Formula & Space group & System & Method & Remark & Formation energy [eV] \\
\hline
Rb5AgSb2 & R-3m & neutral Ag vacancy, 32-atom cell, from the pure elements & MS1 & doubtful: it includes the strain energy of another functional's geometry & 1.23 \\
PbSnO3 & C2/c & neutral Sn vacancy (site 1 of 2), 40-atom cell, from the pure elements & HSE06 & - & 6.39 \\
La2SbTe3 & P4/nmm, no. 129 & neutral vacant tellurium site (site 3 of 3), 24-atom cell, chemical potentials of the pure elements & HSE06 & doubtful: it includes the strain energy of another functional's geometry & 3.14 \\
Cd4Hg2SSe5 & R3, no. 146 & neutral interstitial fluorine, 24-atom cell, chemical potentials of the pure elements & r2SCAN & - & -1.79 \\
TiTa3Mo4 & P4/mmm, no. 123 & neutral vacant tantalum site (site 1 of 3), 32-atom cell, chemical potentials of the pure elements & PBEsol & - & 4.41 \\
In4AsSb3 & Pm & neutral Sb vacancy (site 1 of 3), 32-atom cell, from the pure elements & r2SCAN+rVV10 & - & 2.53 \\
Mo3Co2N & P4_132, no. 213 & neutral vacant nitrogen site, 24-atom cell, chemical potentials of the pure elements & r2SCAN & - & 2.03 \\
La2Ru3RhGe4 & P-4m2, no. 115 & neutral vacant germanium site (next to 1 Ge and 4 Ru), 30-atom cell, chemical potentials of the pure elements & HSE06 & doubtful: it includes the strain energy of another functional's geometry & 4.79 \\
Ti2RhPdGa2 & P-6m2 & neutral Ga vacancy (next to 3 Pd, 2 Rh and 6 Ti), 36-atom cell, from the pure elements & PBEsol & - & 2.29 \\
Pt3Au2Cu4 & C2/m & neutral Cu-on-Pt antisite (next to 3 Au, 6 Cu and 3 Pt), 36-atom cell, from the pure elements & HSE06 & doubtful: it includes the strain energy of another functional's geometry & -0.16 \\
LiLuS2 & R-3m, no. 166 & neutral vacant lithium site, 28-atom cell, chemical potentials of the pure elements & r2SCAN+D3(BJ) & - & 3.87 \\
Ga2Al3BAs6 & Cm, no. 8 & neutral gallium self-interstitial, 72-atom cell, chemical potentials of the pure elements & N12 & doubtful: it includes the strain energy of another functional's geometry & 1.01 \\
Y2CuSe & P2_1/m, no. 11 & neutral vacant yttrium site (7-fold site), 32-atom cell, chemical potentials of the pure elements & r2SCAN & - & 2.97 \\
MgZr2Mo & P4/mmm, no. 123 & neutral molybdenum antisite on the magnesium site, 32-atom cell, chemical potentials of the pure elements & GAM & doubtful: it includes the strain energy of another functional's geometry & 0.80 \\
Ba3AlSn2O9 & P-3m1 & neutral O vacancy (next to 2 Sn), 30-atom cell, from the pure elements & r2SCAN & doubtful & 1.03 \\
Hf5CN4 & I4/mmm, no. 139 & neutral vacant hafnium site (next to 4 C and 2 N), 50-atom cell, chemical potentials of the pure elements & PET-OMat-S (machine-learned potential) & - & 4.78 \\